WFe₅ (No. 189) / PBEsol (remark: doubtful) / ΔH_f 0.0 eV/atom
Ba₂Bi₂O₅ (No. 14), at 3 GPa / r2SCAN / volume 18 Å^3/atom
Cs2HgSe2 (C2/m), on the lattice of Cs2HgPo2 / mTASK (remark: doubtful: a control may not isolate what it is meant to, or may not be quite as described) / directionally averaged hole effective mass (harmonic mean) 2.860 mₑ
CTe₂ (No. 64), at 2 GPa / r²SCAN+rVV10 / theoretical density 5.255 g/cm³ / mean nearest-neighbour (NN) spacing 1.913 Å / shortest distance between tellurium and a neighbouring atom 1.913 Å
K₃Na₂Br₅ (No. 139), on the lattice of K3In2Br5 / HSE06 / computed energy gap 5.0 eV
YCuSTe (No. 14) / WC / directionally averaged hole effective mass (harmonic mean) 0.393 mₑ
CrRu₂ (No. 12), -1.2% biaxial strain in the (001) plane / r2SCAN / longest Ru–neighbour distance in the first coordination sphere 2.710 Å / ε_⊥ (normal to the (001) plane) 0.974 %
Rb₂MnFeC₆N₆ (No. 225), +1% uniaxial strain along [111], other dimensions held / r2SCAN / magnetic moment per atom 0.1 Bohr magnetons per atom
CdAs₂ (No. 98), +1.6% biaxial strain in the (100) plane / HSE06 / computed energy gap 0.8 eV; vs expt.: unstrained CdAs2 (tetragonal, I4122): band gap = 1.0 eV
FeRhPd2 (P4/mmm) / PET-OMat-S (machine-learned potential) / shear modulus (VRH average) 74.41 GPa / Young's modulus (Voigt–Reuss–Hill average) 190.7 GPa / elastic stiffness constant C11 203.2 GPa / elastic stiffness constant C12 125.9 GPa / elastic stiffness constant C13 111.1 GPa / elastic stiffness constant C33 203.9 GPa
W₃S₂Se₂Te₂ (No. 156), P3m1 order with 4% unlike pairs / rev-vdW-DF2 / computed energy gap 0.3 eV
Li₂HgBr₄ (No. 42) / r²SCAN+SOC / computed energy gap 2.8 eV